Calculated properties

Formula, Symmetry, System, Method, Result
β-V2O5P, I4_1/amd, "(101) slab, top layer a half-occupied layer of V, then O", r2SCAN meta-GGA, avg. surface energy γs 1.77 J/m^2; half the trace of the mean surface stress tensor (tensile positive) -0.5 N/m
TaSc5C4, C2/m, "(20-1) slab, top layer Sc, then Sc and 2 C and, on the other side, top layer Sc, then 2 C", r2SCAN meta-GGA, avg. surface energy γs 2.05 J/m^2; half the trace of the mean surface stress tensor (tensile positive) -0.9 N/m
RbGd2CuS4, Cmcm, "(001) surface, ending in RbCuS over S and, on the other side, ending in S over Gd", r2SCAN meta-GGA, avg. surface energy γs 0.52 J/m^2; occupied surface-state energy referenced to the valence band top 0.21 eV; half the trace of the mean surface stress tensor (tensile positive) 0.2 N/m
ordered ZnTe0.125Se0.875, F-43m, "(110) slab, top layer Zn4TeSe3, then Zn4Se4 and, on the other side, top layer Zn4Se4, then Zn4TeSe3", r2SCAN meta-GGA, avg. surface energy γs 0.38 J/m^2; half the trace of the mean surface stress tensor (tensile positive) 0.4 N/m
CoPd2Pt, P4mm, "(100) surface, ending in CoPd over PdPt and, on the other side, ending in PdPt over CoPd", r2SCAN meta-GGA, avg. surface energy γs 1.91 J/m^2; half the trace of the mean surface stress tensor (tensile positive) 1.0 N/m
YNi2B2C (yttrium nickel borocarbide), I4/mmm, "(001) slab, top layer YC, then B and, on the other side, top layer B, then 2 Ni", r2SCAN meta-GGA, avg. surface energy γs 2.03 J/m^2; half the trace of the mean surface stress tensor (tensile positive) 0.9 N/m
Ba2MgGa3Al4, P-4m2, "(100) surface, ending in BaGa2Al2 over BaMgGaAl2 and, on the other side, ending in BaMgGaAl2 over BaGa2Al2", r2SCAN meta-GGA, avg. surface energy γs 0.82 J/m^2; half the trace of the mean surface stress tensor (tensile positive) 1.2 N/m
RhTmGe, Pnma, "(100) slab, top layer 2 Tm, then Rh and, on the other side, top layer Rh, then Ge", r2SCAN meta-GGA, avg. surface energy γs 1.71 J/m^2; half the trace of the mean surface stress tensor (tensile positive) 1.8 N/m
CdHo2Ge2, P4/mbm, "(100) slab, top layer Cd, then Ge and, on the other side, top layer Ge, then Ho", r2SCAN meta-GGA, avg. surface energy γs 1.18 J/m^2; half the trace of the mean surface stress tensor (tensile positive) 0.7 N/m
In2Mg3Se6, R3, "(11-20) slab, top layer In2Se3, then Mg2Se2 and, on the other side, top layer MgSe, then Mg2Se2", r²SCAN+rVV10, avg. surface energy γs 0.54 J/m^2; occupied surface-state energy referenced to the valence band top 0.34 eV; half the trace of the mean surface stress tensor (tensile positive) 0.2 N/m
EuAl3(BO3)4, C2, "(110) surface, ending in O over O and Al and, on the other side, ending in O over O, B and EuO", r2SCAN meta-GGA, avg. surface energy γs 0.94 J/m^2; half the trace of the mean surface stress tensor (tensile positive) 2.9 N/m
Ti13S24, P-1, "(110) slab, top layer 12 S, then 12 Ti and, on the other side, top layer Ti, then 12 S", r2SCAN meta-GGA, avg. surface energy γs 0.23 J/m^2; half the trace of the mean surface stress tensor (tensile positive) -0.1 N/m
β-FeP4, C2/c, "(001) surface, ending in P over P and Fe", r2SCAN meta-GGA, avg. surface energy γs 1.01 J/m^2; half the trace of the mean surface stress tensor (tensile positive) 1.1 N/m
SrV6O11, P63/mmc, "(10-10) surface, ending in 2 O (out of SrVO4) over 4 V, SrVO4 and O and, on the other side, ending in SrVO2 (out of SrVO4) over O", r2SCAN meta-GGA, avg. surface energy γs 1.57 J/m^2; half the trace of the mean surface stress tensor (tensile positive) 2.0 N/m
InNi2La2, P4/mbm, "(110) slab, top layer La, then 2 In and, on the other side, top layer Ni, then La2Ni2", r2SCAN meta-GGA, avg. surface energy γs 1.02 J/m^2; half the trace of the mean surface stress tensor (tensile positive) 0.9 N/m
PtRh2Zr, P4/mmm, "(100) slab, top layer ZrRh, then RhPt and, on the other side, top layer RhPt, then ZrRh", r2SCAN meta-GGA, avg. surface energy γs 2.48 J/m^2; half the trace of the mean surface stress tensor (tensile positive) 2.1 N/m
MnAg4Ge2S7, Cc, "(110) slab, top layer S, then Ag (out of AgS), AgS, Ag, GeS, MnS2, S, Ag, Ag and S and, on the other side, top layer S (out of AgS), then MnS", r2SCAN meta-GGA, avg. surface energy γs 0.39 J/m^2; half the trace of the mean surface stress tensor (tensile positive) 0.0 N/m
In3La5Ca, P-62m, "(10-11) slab, top layer Ca, then LaIn and, on the other side, top layer In, then La", r2SCAN meta-GGA, avg. surface energy γs 0.89 J/m^2; half the trace of the mean surface stress tensor (tensile positive) 0.7 N/m
Sn3Zr5Se, P6_3/mcm, "(0001) slab, top layer Zr2Se, then Zr3Sn3 and, on the other side, top layer Zr3Sn3, then Zr2Se", r2SCAN meta-GGA, avg. surface energy γs 1.46 J/m^2; half the trace of the mean surface stress tensor (tensile positive) 1.2 N/m
Al6AuCuLa2, P4mm, "(001) slab, top layer La, then Al and, on the other side, top layer Au, then 2 Al", r2SCAN meta-GGA, avg. surface energy γs 1.52 J/m^2; half the trace of the mean surface stress tensor (tensile positive) 0.2 N/m
Al18Mn2Mg3, Fd-3m, "(100) slab, top layer Mg (out of MgAl4), then 4 Al and, on the other side, top layer 2 Al, then 4 Al (out of MgAl4) and 2 Al", r2SCAN meta-GGA, avg. surface energy γs 1.04 J/m^2; half the trace of the mean surface stress tensor (tensile positive) 2.2 N/m
SrAg2Al3, P6/mmm, "(10-10) surface, ending in Ag over 2 Al and, on the other side, ending in SrAl over Ag", r2SCAN meta-GGA, avg. surface energy γs 0.93 J/m^2; half the trace of the mean surface stress tensor (tensile positive) 0.8 N/m
AlZnEr, P6_3/mmc, "(0001) slab, top layer ZnAl, then Er and, on the other side, top layer Er, then ZnAl", r2SCAN meta-GGA, avg. surface energy γs 1.39 J/m^2; half the trace of the mean surface stress tensor (tensile positive) 0.5 N/m
full-Heusler SnHfNi2, -, "(111) slab, top layer Hf, then Ni and, on the other side, top layer Ni, then Sn", r2SCAN meta-GGA, avg. surface energy γs 1.93 J/m^2; half the trace of the mean surface stress tensor (tensile positive) 2.4 N/m